Simulation summary

formula & space group & method & result \\
\hline
MoF₅ & C2/m & r2SCAN+U+rVV10 shifted to the HSE06 gap & principal refractive index at 589 nm (26° from a) 1.71; b-axis refractive index at 589 nm 1.71; principal refractive index at 589 nm (axis inclined 35° to c) 1.81 \\
AgInSn3 & C2/m & r2SCAN & average volume per atom 26.2 A^3/atom \\
antifluorite Li₂Te & Fm-3m & r2SCAN & bandgap pressure coefficient α_P -42.9 meV/GPa; computed derivative of the band gap with respect to ln V 1.15 eV; computed rate of change of the minimum vertical gap with the natural logarithm of volume -4.18 eV; B 26.8 GPa \\
Y6PTe3S2 & C2/m & r2SCAN+rVV10 & CIE 1976 lightness 66; a* (CIELAB colour) -1; colour coordinate b* 17; C* value in CIELAB color space 17 \\
Sc₂Co₃Ga₄ & Fmmm & r2SCAN & partial DOS of Sc 3d states at E_F per eV and Sc atom 0.49; partial DOS of Co 3d states at E_F per eV and Co atom 0.46; partial DOS of Ga 4s states at E_F per eV and Ga atom 0.032; partial DOS of Ga 4p states at E_F per eV and Ga atom 0.22 \\
La2NiAl & R3m & r2SCAN & interband contribution to ε_2 at 0.5 eV 84; interband contribution to ε_2 at 0.75 eV 51; interband contribution to ε_2 at 1 eV 32; interband contribution to ε_2 at 1.25 eV 31; interband contribution to ε_2 at 1.5 eV 26; interband contribution to ε_2 at 2 eV 23 \\
La₂Pd₃Zn₄Sn & P-4m2 & r2SCAN & free-carrier plasma frequency 3.91 eV; Fermi-surface rms average of v_F 4.55 ×10⁵ m/s; resistivity–mean free path product (ρλ) 15.7 ×10⁻¹⁶ Ω m²; lowest Drude plasma frequency 2.21 eV; max. plasma freq. 4.53 eV; product of resistivity and electron mean free path along the most favourable axis 11.9 ×10⁻¹⁶ Ω m² \\
C₁₂H₃₀Cl₃CoN₆ & R-3 & r2SCAN+rVV10 & average volume per atom 8.4 A^3/atom \\